a-Al2O3 (7.2 OH/nm²), reaction benzotriazole → C6H4N3* + H* (by N-H scission), in-plane cell area 1.11 nm² by HSE06-D3(BJ)//r2SCAN+rVV10 (remark: r2SCAN+rVV10 missed its lab check on barriers; a higher saddle may lie on the way; includes a surface proton's move; one patch of a glass that a learned potential made; other bonds change too; the slab has a lower form) → activation barrier (from the adsorbed state) 0.54 eV
rock-salt SnP (space group Fm-3m) by r2SCAN+SOC + Boltzmann transport (remark: the same calculation in r2SCAN missed its lab check) → electron mean free path at 295 K, as ρλ over the phonon-limited resistivity 9.86 nm, current-weighted electron mean free path at 295 K 10.3 nm
Ru(0001) (clean) vs. a-SiO2 (4.1 OH nm⁻²), initial uptake of tetrakis(dimethylamido)molybdenum with no inhibitor, precursor pressure of 10 Pa by transition-state theory on rev-vdW-DF2//r2SCAN+rVV10 (no better than guessing on published processes) (remark: this method missed its lab check on sticking probabilities; first steps on ideal surfaces, not a film's selectivity; one patch of a glass that a learned potential made; the slab has a lower form; this approach missed its lab check on selectivity; uptake on Ru(0001) may be too high; uptake on SiO2 may be too high) → log10 of the uptake rate on Ru(0001) over that on SiO2 (150 °C) 0.0, log10 of the uptake rate on Ru(0001) over that on SiO2 (250 °C) 0.0, log10 of the uptake rate on Ru(0001) over that on SiO2 (350 °C) 0.0
Pb3Sr2 (space group P4/mbm), r2SCAN-optimized geometry by LAK → product ρλ of resistivity and mean free path (constant mean free path, along a) 21.0 ×10⁻¹⁶ Ω m², product ρλ of resistivity and mean free path (constant mean free path, along c) 22.3 ×10⁻¹⁶ Ω m², product ρλ of resistivity and mean free path (constant mean free path, from the conductivity's mean over directions) 21.5 ×10⁻¹⁶ Ω m²
amorphous Si3N4 with 4.3 NH2 and 4.3 NH per nm², reaction N-H* + MoCl5 → N-MoCl4* + HCl at a full inhibitor layer of 1,2-ethanedithiol (bound by ethanedithiol + NH2* → C2H5S2* + NH3; 3.4 per nm²), less one molecule per cell,, 1.16 nm² cell by r2SCAN+rVV10 (remark: not checked against measurements; an unconfirmed saddle; its edge-sharing tetrahedra may be unusually reactive; one patch of a glass that a learned potential made; the reference layer relaxed to a lower form; the slab has a lower form) → transition-state energy (relative to the separated reactants) -0.03 eV, activation barrier (from the adsorbed state) 1.30 eV, shift of the transition-state energy by the inhibitor (inhibited less uninhibited surface, each at its best site) 0.96 eV
the gas-phase dissociation Co(MeCp)H → CoH + MeCp by r2SCAN-D4//ωB97X-D3(BJ) (remark: not checked against measurements) → bond dissociation energy at 0 K 3.18 eV
bare a-InGaZnO4 surface, Zr atom (bonded to 3 N and 5 C, and to O of the surface) of intact adsorbed ZrCp(NMe2)3, surface concentration Γ = 0.86 nm⁻² by HSE06 ΔSCF on r2SCAN+rVV10 geometries (remark: its lab check passed, but had no case like this; one small patch, and a learned potential made the glass; its calibration, in a metal, may not carry over; at best metastable, as a reacted form is lower; less sure for a transition metal in a compound) → core-level Zr 3d5/2 binding energy (from the vacuum level of the adsorbate-free surface, calibrated to one measured line) 186.84 eV
amorphous In-Zn oxide (In:Zn = 1:5), H atom (neighbours Zn at 1.63 Å (which has 3 O), Zn at 1.78 Å (2 O); nearest O at 2.78 and 2.92 Å) at an O vacancy holding one H (charge -1; as H on metal; the missing O was bonded to 4 Zn; nearest metals Zn at 1.8 Å, Zn at 1.9 Å, Zn at 2.2 Å, Zn at 2.8 Å and Zn at 3.4 Å) by DFT-r2SCAN (remark: such values missed their lab check, which had only other elements; a learned potential made the glass; it may ionize in a larger cell; metals trap two of the electrons, and in HSE06 such forms are almost never as stable as charge +1) → quadrupole coupling C_Q of ²H 0.066 MHz, field-gradient asymmetry η 0.25
8-cation-layer unsupported (100) slab of anatase TiO2 (space group I41/amd), 2×1 supercell, 7 HF adsorbed on each surface per 72 Å² cell by r2SCAN+rVV10 (remark: not checked against measurements) → mean Bader charge of F bound to no cations (at the surface) -0.77 e, mean bond length of F bound to 1 cation (at the surface) 1.83 Å, mean Bader charge of F bound to 1 cation (at the surface) -0.67 e, mean bond length of F bound to 2 cations (at the surface) 2.00 Å, mean Bader charge of F bound to 2 cations (at the surface) -0.72 e, mean Bader charge of FH bound to no cations (at the surface) -0.02 e
the reaction CCHCHCO* → CHCHC* + CO* on Rh(211) by rev-vdW-DF2 (remark: this method missed its lab check) → activation barrier from the adsorbed reactant 0.23 eV
HfO2:Nb,N (Pbcn, Nb cation fraction 3.12%, N anion fraction 1.56%), unstressed, disorder represented by a single Hf31NbO63N quasirandom cell by r2SCAN+rVV10 (remark: not checked against measurements) → energy relative to the polar Pca21 phase 59.9 meV per formula unit
Ge (Fd-3m) with P on 1.85% of the Ge sites (8.1×10²⁰ cm⁻³), periodic array of neutral dopants, at the undoped r2SCAN lattice, no spin-orbit coupling, conduction band edge taken at L by HSE06 on r2SCAN geometries (remark: not checked against measurements) → energy of the conduction valley at Γ relative to the band edge (undoped host) -0.035 eV, energy of the conduction valley at 0.81 of the way from Γ to X relative to the band edge (undoped host) 0.318 eV, change on doping in the energy of the conduction valley at 0.81 of the way from Γ to X relative to the band edge 0.081 eV
Ti/h-BN (one Ti atom, pristine unsupported monolayer) by r2SCAN+rVV10 (remark: not checked against measurements; assumes that the spin changes freely) → barrier to pass through the sheet from where it lands 4.65 eV
second transition state in the aqueous cleavage of the Ti-N bond of Ti(OH)3-NHTi(OH)3 (a cluster model of the oxidised surface of a nitride of Ti) by HBr, 3 further explicit waters, etchant at 1 mol/L, its parts already together, a path on which the metal first binds the new group; at this point: Ti-N breaks by ωB97M-V/SMD//B3LYP-D4 → Ti-N Wiberg bond order (bond to the leaving group) 0.05, intrinsic atomic orbital charge on the central Ti 1.29 e, intrinsic atomic orbital charge on the leaving N -0.91 e
adsorbate-free (100) surface of Si0.5Ge0.5 with p(2×2)-ordered tilted dimers, O atom (bonded to H and C) of intact adsorbed hexafluoroacetylacetone (enol), surface concentration Γ = 0.82 nm⁻² by r2SCAN+rVV10 (remark: one random arrangement of the alloy) → bond length O-H 0.97 Å, bond length O-C 1.43 Å, height above the adsorbate-free surface's top heavy atom 1.7 Å
layer of Me-amd* on Ru(10-15), 1.35 nm² cell, Me-amd: N,N'-dimethylacetamidinate by r2SCAN+rVV10//rev-vdW-DF2 (remark: not checked against measurements; at best metastable in rev-vdW-DF2; a forced packing, past saturation) → mean formation energy per adsorbate (5.9 per nm², against CH4(g), NH3(g) and H2(g)) 5.46 eV
cubic diamond (carbon), V_{C} center, total spin moment of 2 μB in the 0 charge state and 3 μB in the -1 charge state, with a metastable structure in the 0 charge state by DFT-r2SCAN (remark: such values missed their lab check) → emission width at 0 K (electron capture at charge 0) 0.20 eV, emission width at 0 K (hole capture at charge -1) 0.22 eV
gaseous WF5(OSiMe3)⁻, doublet, anion of: pentafluoro(trimethylsiloxo)tungsten by ωB97X-D3(BJ) → largest F-W-O angle 176 degrees
rock salt AlN with Yb on 25% of the cation sites, stress-free, one quasi-random Al36Yb12N48 cell by r2SCAN+rVV10 → effective coordination number of Al 5.5, mean bond length of Al 2.061 Å, effective coordination number of Yb 5.8, mean bond length of Yb 2.252 Å, effective coordination number of N 5.3, mean bond length of N 2.095 Å
a-SiO2 with 4.1 OH/nm², reaction O-SiH2I* + H2O → O-SiH2(OH)* + HI (co-reactant's ligand exchange; following O-H* + SiH2I2 → O-SiH2I* + HI; the grafted Si is bonded to one O of the surface), in-plane supercell area 1.45 nm² by r2SCAN+rVV10 (remark: one patch of a glass that a learned potential made) → lower bound on the transition state's imaginary frequency 126 cm-1
SiI3CH3 adsorbed on the (110) facet of tetragonal-phase MoSi2 terminated by molybdenum and silicon by detailed balance with unit sticking on RPBE//rev-vdW-DF2 (remark: the same calculation in rev-vdW-DF2 missed its lab check on binding energies) → log10 of the desorption rate constant in s⁻¹ (200 °C) 5.8, log10 of the desorption rate constant in s⁻¹ (300 °C) 7.8, log10 of the desorption rate constant in s⁻¹ (400 °C) 9.2
aqueous cleavage of the Si-N bond of Si(OH)3-NHSiH3 (a cluster model of silicon nitride) by water (helped by acetic acid), 3 additional explicit water molecules, 1 M etchant, associative mechanism by ωB97M-V/SMD//B3LYP-D4 (remark: this method missed its lab check; the change with temperature is unreliable; ωB97M-V's Si-N barriers are far below those from measured etch rates) → Gibbs energy barrier at 80 °C (largest rise from the reactants or any minimum reached first) 57.8 kJ/mol, log10 of the Eyring rate per bond in s⁻¹ (80 °C, 1 mol/L of etchant) 4.3
the gas-phase reaction Ir(MeCp)(CO)2 → Ir(MeCp)(CO) + CO by r2SCAN-D4//PBE0-D3(BJ) (remark: not checked against measurements; a ground state's spin is unsure) → bond dissociation enthalpy at 298 K 297.2 kJ/mol
an O vacancy near the interface of amorphous ZrO2 on amorphous SiO2, 0.3 Å into the amorphous ZrO2 from interface 1, total charge 0, reaction: the O vacancy + H2 → 2 H on its cations by HISS (remark: one path at one site in one model; the H2 is bound to the site; the reactants have a lower arrangement; not checked against measurements) → energy of the initial state relative to the neutral site alone and H2 in the gas 0.53 eV